Simulation summary

Substitutional Zr on the Hf site (Zr_{Hf}) in HfVSi [P4/nmm, No. 129] (25% Zr substitution) was studied in r²SCAN, where its lattice constant a equals 3.653 angstrom, its lattice constant c equals 7.168 angstrom, its average bond length at the dopant site (5 nearest neighbors) equals 2.733 angstrom and its per-atom volume change ΔV/V_0 equals 0.802 %.